First-principles data

| compound | case | theory | remark | permeation energy barrier ΔE_perm (top of the easiest pathway through the glass, with the free gas as zero) [eV] | activation energy for diffusion, from the most stable site to the top of the easiest path through the glass [eV] |
|---|---|---|---|---|---|
| SiO2 in the amorphous state | one Ne atom, closest guest–host pair Ne···O at 2.49 Å, in one cell's bottleneck, bounded by a ring of 7 Si plus 7 O and centred 2.05 Å from the nearest atom of the glass without the guest | rev-vdW-DF2 on r²SCAN+rVV10 geometries | not checked against measurements; a learned potential made the glass | 0.40 | 0.50 |
| BPSG with an atomic ratio B:P:Si = 3:2:14 (modeled as Si28B6P4O75) | one NO molecule, at one cell's bottleneck, in a ring of 5 Si, 1 B, 1 P and 7 O atoms, centred 2.21 Å from the nearest atom of the undisturbed glass, closest contact N to B 2.52 Å | PBE0-D3(BJ) on r²SCAN+rVV10 geometries | not checked against measurements; the glass is a bond-switching model; the search can miss sites where the gas takes an electron or reacts | 0.56 | 0.81 |